{"formula": "Cs2TlAg3Cl6", "sg": "P4/mmm", "xc": "r2SCAN+rVV10", "energy offset between the first and second valence bands [eV]": 0.01}
{"formula": "Sr2AlPaO6", "sg": "P2_1/c, No. 14", "xc": "DFT (r2SCAN)", "energy offset between the first and second valence bands [eV]": 0.00}